Calculations on WNiDyNaO6 (P21, No. 4) with r²SCAN+U yield a C11 of 243 GPa, a C12 of 115 GPa, a C13 of 98.9 GPa, a C22 of 249 GPa, a C23 of 104 GPa and a C33 of 242 GPa.
Calculations on LaO2H (P21/m, No. 11) with r2SCAN meta-GGA yield a H quadrupolar coupling constant C_Q (absolute value) of 0.316 MHz and a highest NQR transition frequency for H of 0.237 MHz.
Calculations on Bi3O3(AsO4) (R3m) with r²SCAN shifted to the HSE06 gap yield a refractive index at 589 nm (E ⊥ c) of 2.24 and a RI at 589 nm (along c) of 2.33.
With r²SCAN shifted to the HSE06 gap, we obtain for BaSrSn (F-43m) a coefficient of direct absorption for 589 nm light of 23 per μm and an ideal solar cell efficiency for a 0.5 μm thick absorber with direct absorption only of 23.1 %.
With r2SCAN meta-GGA, we obtain for PtAu2Sn2Sb2 (C2/m) a free-carrier plasma energy without interband screening of 5.65 eV, a minimum unscreened plasma energy over polarizations of 4.48 eV, an energy of the lowest-lying plasmon of 14.89 eV, a LSPR quality factor −ε′/ε″ (λ = 633 nm) of 0.43, a fraction of incident sunlight absorbed by an opaque specimen of 31 % and a daylight transmittance of a 10 nm film of 18 %.
With HSE06 hybrid DFT, we obtain for YNaSi2O6 (P21/c, No. 14) a calculated band gap of 6.5 eV.
Calculations on Ni4Fe3Zr2 (C2/m, No. 12) with r2SCAN meta-GGA yield a magnetic moment on the zirconium atom of -0.28 Bohr magnetons and a magnetic moment on the nickel atom of 0.42 Bohr magnetons.
Calculations on La8CoIr2 (C2/m) with r2SCAN meta-GGA yield a C46 of -3.7 GPa.
Calculations on Co3ZrB2 (P6/mmm, No. 191) with r2SCAN meta-GGA yield a mean Zr Bader volume of 12.4 Å³, a mean Co Bader volume of 10.8 Å³ and a mean B Bader volume of 8.0 Å³.
With r2SCAN meta-GGA, we obtain for Ga2AgMg (P4/mmm, No. 123) a C11 of 108 GPa, a C12 of 50.5 GPa, a C13 of 47.0 GPa, a C33 of 125 GPa, a C44 of 6.4 GPa and a C66 of 25.4 GPa.
Calculations on GaPtV2 (P4/mmm, No. 123) with r2SCAN meta-GGA (remark: With all its spins parallel, the crystal lies 114 meV per spin above this order in r2SCAN, which is far less than in the model. So its spins don't follow the model, and none of these values can be relied on) yield a mean V spin magnetic moment including the spin polarization it induces of 1.73 Bohr magnetons.
With r2SCAN meta-GGA, we obtain for AgIrB (Fdd2, No. 43) a free-carrier plasma energy without interband screening of 3.11 eV, a minimum unscreened plasma energy over polarizations of 2.44 eV, an energy of the lowest-lying plasmon of 17.75 eV, a fraction of incident sunlight absorbed by an opaque specimen of 49 %, a daylight transmittance of a 10 nm film of 24 % and a spectral width of the indefinite-permittivity range of 0.00 eV.
Calculations on RbPbGaTe3 (Cmcm) with r²SCAN+rVV10 yield a V_zz at the Rb nucleus of -0.26 ×10²¹ V/m², an asymmetry parameter of the electric field gradient at Rb of 0.51, a Rb quadrupolar coupling constant C_Q (absolute value) of 0.832 MHz, a highest NQR transition frequency for Rb of 0.434 MHz, a V_zz at the Pb nucleus of 7.50 ×10²¹ V/m² and an asymmetry parameter of the electric field gradient at Pb of 0.09.
Calculations on IrRhMn2Ti2Ge2 (P-4m2, No. 115) with r2SCAN meta-GGA yield a mean Ti Bader volume of 8.9 Å³, a mean Mn Bader volume of 12.0 Å³, a mean Rh Bader volume of 17.3 Å³, a mean Ir Bader volume of 19.5 Å³ and a mean Ge Bader volume of 13.6 Å³.
With r²SCAN+rVV10, we obtain for C18H12CuN6S4 (P-1, No. 2) a rigidity modulus of 5.4 GPa, a Young's modulus of elasticity of 14.5 GPa, a negative ratio of transverse to axial strain of 0.34, a mass per unit volume of 1.66 g/cm^3, a bulk modulus B of 14.5 GPa and a Ranganathan–Ostoja-Starzewski anisotropy index of 3.3.
With r2SCAN meta-GGA, we obtain for AuSb (P63/mmc) an average partial charge on gold by Bader partitioning of -0.47 e and an average partial charge on antimony by Bader partitioning of 0.47 e.